DFT results

According to HSE06, a Se atom occupying a Cl lattice site (next to 3 K, 1 Rb and 2 Tl) in RbK2TlCl4 (No. 10) (1 of 16 replaced) has a substitution energy of 2.92 eV.

At the HSE12 level, a neutral vacancy on the Mn sublattice (4-fold site) in cubic LaMn7O12 (cell size N_atoms = 40) shows a net spin moment of the cell of 49 μB and a largest spin moment on one atom of 3.681 μB.

At the EV93 level, neutral Ne in an interstitial position in CuMnSnSe4 (No. 74) (cell size N_atoms = 28) shows a density of states within about 0.4 eV of the Fermi level of 0.333 states/eV per atom, a spin polarisation near the Fermi level of 44.29 %, a net spin moment of the cell of 14.97 μB and a largest spin moment on one atom of 3.990 μB.

At the HSE06 level, LiLuTe2 (No. 166) shows a mean electron effective mass of 0.36 electron masses.

According to HSE06+D3, La4H8Br3Cl (No. 6) has a volume of 18.4 Å³ per atom.

According to r2SCAN, a neutral vacancy on the Fr sublattice in FrGaP (No. 71) (cell size N_atoms = 30) has a density of states within about 0.4 eV of the Fermi level of 0.209 states/eV per atom.

At the r2SCAN level, Heusler DyPd2In shows a net magnetic moment of 1.23 μB per atom.

At the MS-B86bl level, a (100)-oriented Ru3Ir surface (No. 59) (8.5 Å thick film) shows a density of states within about 0.2 eV of the Fermi level of 1.041 states/eV per atom.

According to r2SCAN, a neutral vacancy on the Au sublattice (4-fold site) in Au4GeP10 (No. 160) (30-atom cell, μi = μi(pure element)) has a formation energy of 1.09 eV.

At the HSE06 level, BaSr8MgLa2 (No. 44) (remark: doubtful: it includes the strain energy of another functional's geometry) shows an energy of mixing from BaSr4La and Sr4MgLa in the Amm2 structure of 6.740 meV/atom.

At the vdW-DF2 level, a (11-20)-oriented CsTiO6I surface (No. 149) (7.8 Å thick film) shows a calculated smallest direct gap of 2.060 eV.

According to r2SCAN, α-yttrium sulfofluoride (No. 129) has a calculated smallest direct gap of 1.770 eV.

According to r2SCAN, Pb4SSeTe2 (No. 12) (remark: doubtful) has a mean electron effective mass of 0.15 electron masses.

According to LDA, a (11-20)-oriented KGeVCl6 surface (No. 149) (13.0 Å thick film) has an ionization potential of 5.28 eV.

At the SOGGA11 level, an As atom occupying a C lattice site in RbC2O2 (No. 2) (1 of 12 replaced) shows a net spin moment of the cell of 1 μB and a largest spin moment on one atom of 0.140 μB.

According to N12, a (10-10)-oriented Y6AlTe2 surface (No. 189) (21.3 Å thick film) has a calculated band gap of 0.00 eV.

According to r2SCAN, a Zn atom occupying an Ag lattice site in Ti2AgCu3 (No. 156) (1 of 9 replaced) has a lattice constant a of 2.710 Å, a lattice constant c of 13.40 Å, a mean distance from the doped site to its 12 nearest neighbours of 2.731 Å and a change in volume per atom of -0.641 %.

At the HSE06 level, a (110)-oriented Zr2Pt2AlBi surface (No. 122) (11.2 Å thick film) (remark: doubtful: the gap is so narrow that the bands may be crossed or inverted) shows a calculated smallest direct gap of 0.216 eV.

At the HSE06 level, BaScAgSe3 (No. 11) shows a formation energy of -1.66 eV per atom.

According to PBEsol, ScAl2B3N6 (No. 8) has a formation energy of -1.05 eV per atom.

According to HSE06, a neutral vacancy on the Se sublattice (site 3 of 3) in CdSe (cadmium(II) selenide) (No. 160) (cell size N_atoms = 42) has a calculated widest gap near the Fermi level of 2.136 eV and a calculated gap between filled and empty levels of 2.136 eV. As measured, undoped CdSe (phase not stated) has a band gap of 1.74 eV (bulk, direct).

According to r2SCAN+D3(BJ), a sheet of VOF2 (Imm2) (3 layers) has an ionization potential of 7.34 eV.

According to r2SCAN, a Pb atom occupying a Sn lattice site (next to 4 S and 2 Se) in a sheet of HfSn2S3Se3 (25% Pb doping) has an electron affinity of 5.99 eV.

According to HSE06, Te substituting for S (3-fold site) in LaCuS2 (P21/c) (1 in 16) (remark: doubtful: it includes the strain energy of another functional's geometry) has a substitution energy of 1.01 eV.

At the HSE12s level, the (11-20) surface of SrCa2Zn2Si2 (R-3m) (6.3 Å film) (remark: doubtful: it includes the strain energy of another functional's geometry) shows a surface energy of 0.90 J/m².

At the r2SCAN level, a Sr atom occupying a Ba lattice site (next to 2 Pt and 1 S) in Ba8Pt3S (No. 166) (12.5% Sr doping) shows a density of states within about 0.4 eV of the Fermi level of 0.693 states/eV per atom.

At the r2SCAN level, a (100)-oriented In4AlPSb4 surface (No. 44) (8.9 Å thick film) shows an ionization potential of 4.96 eV.

At the HSE06 level, a neutral Hg interstitial in Cd3Hg3SeTe5 (No. 156) (36-atom cell, μi = μi(pure element)) (remark: doubtful: it includes the strain energy of another functional's geometry) shows a formation energy of 1.05 eV.

At the SevenNet-l3i5 (machine-learned potential) level, Ti2FeAl3 (No. 194) shows an elastic constant C44 of 64.72 GPa and a Poisson's ratio (Hill average) of 0.295.

At the r2SCAN level, a B atom occupying an Al lattice site (site 1 of 3) in In3Ga2Al3As8 (No. 8) (1 of 9 replaced) shows a lattice constant a of 13.58 Å, a lattice constant b of 4.097 Å, a lattice constant c of 14.22 Å, a mean distance from the doped site to its 4 nearest neighbours of 2.161 Å and a change in volume per atom of -1.982 %.

According to HSE06, Mn substituting for Cr (site 1 of 2) in MoCrC2 (P-3m1) (1 in 8) has a substitution energy of 0.79 eV.

According to r2SCAN, a neutral In interstitial in SrAg4In8 (No. 12) (cell size N_atoms = 26) has a largest shift of a host atom of 2.409 Å.